DFT results

MnFeAl2 in P4/mmm, Fe 2p core level, reference: LaFePO, in space group 129; r2SCAN meta-GGA; core-level binding energy referenced to the Fermi level: 707.11 eV; core-level shift (CLS): 0.31 eV; initial-state contribution to the binding energy shift: 0.19 eV; core-hole screening contribution to the binding energy shift: 0.12 eV
Ru2B3 in P63/mmc, No. 194, Ru 3d level, reference: ruthenium, in space group 194; r2SCAN meta-GGA; core-level binding energy referenced to the Fermi level: 280.62 eV; core-level shift (CLS): 0.62 eV; initial-state contribution to the binding energy shift: 0.33 eV; core-hole screening contribution to the binding energy shift: 0.28 eV
MoSn2 in P6222, No. 180, Mo 3d level, reference: molybdenum, in space group 229; r2SCAN meta-GGA; core-level binding energy referenced to the Fermi level: 227.35 eV; core-level shift (CLS): -0.55 eV; initial-state contribution to the binding energy shift: -0.36 eV; core-hole screening contribution to the binding energy shift: -0.19 eV
PdAsS in P213, S 2p core level, reference: 2H-TaS2, in space group 194; r2SCAN meta-GGA; core-level binding energy referenced to the Fermi level: 161.80 eV; core-level shift (CLS): 0.99 eV; initial-state contribution to the binding energy shift: 1.37 eV; core-hole screening contribution to the binding energy shift: -0.38 eV
rocksalt manganese mononitride in Fm-3m, No. 225, Mn 2p level, reference: ferromagnetic MnP, in space group 62; r2SCAN meta-GGA; core-level binding energy referenced to the Fermi level: 639.50 eV; core-level shift (CLS): 0.80 eV; initial-state contribution to the binding energy shift: 0.38 eV; core-hole screening contribution to the binding energy shift: 0.42 eV
Co4Pt in I4/m, No. 87, Co 2p level, reference: CoTe2, in space group 164; r2SCAN meta-GGA; core-level binding energy referenced to the Fermi level: 778.35 eV; core-level shift (CLS): 0.29 eV; initial-state contribution to the binding energy shift: 1.03 eV; core-hole screening contribution to the binding energy shift: -0.74 eV
B19 NbPt, Nb 3d level, reference: niobium, in space group 229; r2SCAN meta-GGA; core-level binding energy referenced to the Fermi level: 203.20 eV; core-level shift (CLS): 0.90 eV; initial-state contribution to the binding energy shift: 0.99 eV; core-hole screening contribution to the binding energy shift: -0.09 eV
La2BiO2 in I4/mmm, Bi 4f core level, reference: bismuth, in space group 166; r2SCAN meta-GGA; core-level binding energy referenced to the Fermi level: 155.73 eV; core-level shift (CLS): -1.27 eV; initial-state contribution to the binding energy shift: -0.83 eV; core-hole screening contribution to the binding energy shift: -0.44 eV
γ-Nb4N3, Nb 3d level, reference: niobium, in space group 229; r2SCAN meta-GGA; core-level binding energy referenced to the Fermi level: 203.82 eV; core-level shift (CLS): 1.52 eV; initial-state contribution to the binding energy shift: 1.52 eV; core-hole screening contribution to the binding energy shift: 0.01 eV
Ti2GeSi3 in C2221, Si 2p core level, reference: silicon, in space group 227; r2SCAN meta-GGA; core-level binding energy referenced to the Fermi level: 98.80 eV; core-level shift (CLS): 0.01 eV; initial-state contribution to the binding energy shift: 0.42 eV; core-hole screening contribution to the binding energy shift: -0.42 eV
PdGa in P213, No. 198, Pd 3d level, reference: palladium, in space group 225; r2SCAN meta-GGA; core-level binding energy referenced to the Fermi level: 336.61 eV; core-level shift (CLS): 1.53 eV; initial-state contribution to the binding energy shift: 0.83 eV; core-hole screening contribution to the binding energy shift: 0.70 eV
CaAu2Ge2 in I4/mmm, Ge 3d5/2 core level; HSE06 hybrid DFT; core-level binding energy referenced to the Fermi level: 28.92 eV
Sr5Pt2Ag in I4/mcm, No. 140, Pt 4f level, reference: platinum, in space group 225; r2SCAN meta-GGA; core-level binding energy referenced to the Fermi level: 71.29 eV; core-level shift (CLS): 0.22 eV; initial-state contribution to the binding energy shift: -0.62 eV; core-hole screening contribution to the binding energy shift: 0.85 eV
alpha-molybdenum monoboride, B 1s level, reference: ZrB2, in space group 191; r2SCAN meta-GGA; core-level binding energy referenced to the Fermi level: 188.54 eV; core-level shift (CLS): 0.64 eV; initial-state contribution to the binding energy shift: 0.78 eV; core-hole screening contribution to the binding energy shift: -0.14 eV
β-Mn-type Mo3Al2C, Mo 3d level, reference: molybdenum, in space group 229; r2SCAN meta-GGA; core-level binding energy referenced to the Fermi level: 227.74 eV; core-level shift (CLS): -0.16 eV; initial-state contribution to the binding energy shift: 0.09 eV; core-hole screening contribution to the binding energy shift: -0.25 eV
δ-Ni2Al3, Ni 2p level, reference: NiAl, in space group 221; r2SCAN meta-GGA; core-level binding energy referenced to the Fermi level: 853.05 eV; core-level shift (CLS): 0.25 eV; initial-state contribution to the binding energy shift: 0.13 eV; core-hole screening contribution to the binding energy shift: 0.12 eV